First-principles data

| crystal | symmetry | system | method | remark | energy of substitution [eV] |
|---|---|---|---|---|---|
| Zr$_3$InC | Cmcm, orthorhombic | Ga$_{In}$, 1 in every 6 substituted | r2SCAN-L | doubtful: it includes the strain energy of another functional's geometry | -0.41 |
| CdZn$_3$Se$_2$Te$_2$ | Amm2, orthorhombic | Bi$_{Te}$ (next to 2 Cd and 2 Zn), 1 in every 8 substituted | r2SCAN+D3(BJ) | doubtful: it includes the strain energy of another functional's geometry | 2.07 |
| Be$_2$Hf | P6/mmm, hexagonal | Sc$_{Hf}$, 1 in every 12 substituted | r2SCAN meta-GGA | - | 0.45 |
| Ti$_2$Te | I4/mmm, tetragonal | Zr$_{Ti}$, 1 in every 18 substituted | PET-OMat-S (machine-learned potential) | - | 0.07 |
| In$_2$Al$_5$As$_7$ | Cm, monoclinic | Si$_{Al}$ (site 2 of 5), 1 in every 15 substituted | HSE06 hybrid DFT | doubtful: it includes the strain energy of another functional's geometry | 2.35 |
| Ba5Bi2OSe | P4/mmm | Sb substituting for Se, 1 in 4 | WC | doubtful | 2.24 |
| Ti$_2$MoAlC$_2$ | P6$_3$mc, hexagonal | In$_{Al}$, 1 in every 8 substituted | r2SCAN meta-GGA | - | 0.44 |
| A15 Ti$_3$Pt | - | Cd$_{Ti}$, 1 in every 24 substituted | OFR2 | doubtful: it includes the strain energy of another functional's geometry | 1.00 |
| K$_2$LiAlH$_6$ | Fm$\bar{3}$m, cubic | Na$_{K}$, 1 in every 8 substituted | r2SCAN meta-GGA | - | 0.39 |
| AgGaSeTe | I212121 | P substituting for Te, 1 in 8 | GGA-PBEsol | - | 0.77 |
| stannite-type Cu$_2$CdGeTe$_4$ | - | Sc$_{Cd}$, 1 in every 4 substituted | r2SCAN meta-GGA | - | -1.11 |
| RhNi$_2$Zn$_3$ | P4/mmm, tetragonal | Au$_{Ni}$, 1 in every 8 substituted | r2SCAN meta-GGA | - | 0.22 |
| Zr5Ga3 | P63/mcm | Ti substituting for Zr (8-fold site), 1 in 20 | HSE06 hybrid DFT | - | 0.10 |
| Zr$_2$Pd$_4$ZnAl | P$\bar{3}$m1, trigonal | Co$_{Pd}$ (next to 4 Pd, 3 Zn and 4 Zr), 1 in every 16 substituted | HSE06 hybrid DFT | - | 1.86 |
| Heusler FeCo$_2$Ga | - | Ti$_{Ga}$, 1 in every 8 substituted | r2SCAN meta-GGA | doubtful | -0.39 |
| RhPt$_3$ | I4/mmm, tetragonal | Au$_{Rh}$, 1 in every 8 substituted | optB88-vdW | doubtful: it includes the strain energy of another functional's geometry | 0.49 |